Computed values

Mg₃NiO₄ (Pm3̄m), (100) surface, top layer MgNiO₂, then Mg₂O₂, from the bulk band edges by r2SCAN+U => EA 1.54 eV
CsB₉H₁₄ (P1̄), (100) surface, top layer H (out of BH), then 2 H (out of B₂H₅), half a layer of H, half a layer of H, B₂H₃ (out of B₂H₅), B, B (out of BH) and BH, from the bulk band edges by DFT-HSE06 => EA 1.73 eV
SrP₃ (C2/m), (203̄) surface, top layer SrP₅, then SrP, from the bulk band edges by DFT-r2SCAN => EA 3.41 eV
Ca₅CoO₆ (C2/m), (101̄) surface, top layer Ca₅CoO₆, then Ca₅CoO₆, from the bulk band edges by r2SCAN+U => EA 0.94 eV
Ba₂ZnBi₂ (Ibam), (010) surface, top layer Ba, then Bi, from the bulk band edges by r2SCAN+rVV10 => EA 2.63 eV
Pr₃SbO₇ (Cmcm), (201) surface, top layer O (out of PrSbO₂), then PrO (out of PrO₂), O, PrO (out of PrO₂) and PrSbO₂, from the bulk band edges by DFT-r2SCAN (remark: 4f levels left out) => EA 2.82 eV
La₂CuS₄ (P2₁/c), (001) surface, top layer S, then Cu, from the bulk band edges by DFT-r2SCAN => EA 3.97 eV
B1 CaS, (110) surface, top layer half a layer of CaS, then CaS, from the bulk band edges by DFT-HSE06 => EA 2.04 eV
KTb₂CuS₄ (Cmcm), (001) surface, top layer half a layer of KCuS, then S, from the bulk band edges by DFT-r2SCAN (remark: 4f levels left out) => EA 3.52 eV
(H₃O)₂ZrF₆ (C2/c), (112̄) surface, top layer F, then H, from the bulk band edges by DFT-HSE06 => EA 2.14 eV
C₇H₁₄AgF₃O₃S₄Si (P2₁), (001) surface, top layer H, then half a layer of H, H, C and 2 H, from the bulk band edges by DFT-HSE06 => EA 0.70 eV
Cu(BF₄)₂ (C2/m), (110) surface, top layer F, then F and B, from the bulk band edges by DFT-HSE06 => EA 6.15 eV
CaCu₂O₄ (Pmna), (010) surface, top layer half a layer of O, then Cu, from the bulk band edges by DFT-r2SCAN => EA 6.64 eV
SrSn₂Se₃ (Immm), (101) surface, top layer SnSe, then SrSe, from the bulk band edges by DFT-HSE06 => EA 3.30 eV
La₂NiScO₆ (P2₁/c), (101̄) surface, top layer O, then O and O, from the bulk band edges by r2SCAN+U => EA 4.70 eV
TiSnO₄ (Cmmm), (100) surface, top layer O, then TiSnO₂, from the bulk band edges by DFT-HSE06 => EA 5.92 eV